bare monoclinic HfO2(001), surface O atom (bonded to 2 Hf, and to O of the adsorbate; 0.3 Å below the adsorbate-free surface's top heavy atom) beside adsorbed atomic O, coverage 0.95 per nm² / r2SCAN on r2SCAN+rVV10 geometries (remark: the surface is metastable, as it has a lower form) / net Bader charge of the oxygen atom in the ground state -0.72 e
zircon-type ZrSiO$_{4}$, complex of La incorporated on the Zr sublattice and a vacant O site, charge state -1 / DFT-r2SCAN (remark: the vacancy's electrons may be shared out unevenly) / q$_{Bader}$(O) averaged over 4 atoms 3.3 Å from the defect center -1.49 e / q$_{Bader}$(O) averaged over 3 atoms 3.4 Å from the defect center -1.48 e
hydroxylated monoclinic ZrO$_{2}$ ($\bar{1}$11) facet with 4.5 μ-OH groups per nm², surface O atom (bonded to 2 Zr, and to Zr of the adsorbate; 0.3 Å below the adsorbate-free surface's top heavy atom; one of 2 alike) beside the adsorbed product of the step O-H* + (O)2Zr(C5H5)(NMe2)* → (O)3Zr(C5H5)* + HNMe2 (earlier: ZrCp(NMe2)3 binds at O-H and loses NMe2 as HNMe2, then the grafted group loses NMe2 as HNMe2 to another O-H), surface concentration Γ = 0.75 nm⁻² / r2SCAN on r2SCAN+rVV10 geometries (remark: the product may have lower forms) / net Bader charge of the oxygen atom in the ground state -1.30 e / final-state Bader charge of O, including the core-hole charge -0.80 e / full span of initial-state O 1s XPS shifts within the set of like atoms (highest − lowest) 0.25 eV
V2N (P-31m), interstitial O, most stable site, O next to 6 V and 2 N / DFT-r2SCAN / q$_{Bader}$(O) -1.33 e / Bader atomic volume of oxygen 8.0 Å³